DFT results

Compound, Space group, System, Method, C_Q(⁶⁹Ga) [MHz], Spin density integrated over the atom's Voronoi cell [electrons]
wurtzite GaN, P63mc, "Al on Ga's site next to Mn on Ga's site, charge 0, spin 2, about Cs symmetry, nucleus: Ga with 4 N at 1.94 to 1.98 Å, 3.16 Å from the atom with the most spin", DD-PBE0 on HSE06 geometries, 7.57, 0.003
monoclinic gallium(III) oxide, -, "Zn_Ga–Zn_Ga, charge -1, spin 1/2, on the Ga site with 4 O at a mean 1.84 Å and the Ga site with 4 O at a mean 1.84 Å, about Cs symmetry, nucleus: Ga with 6 O at 1.89 to 2.11 Å, 3.54 Å from the atom with the most spin", DD-PBE0 on HSE06 geometries, -18.7, -0.001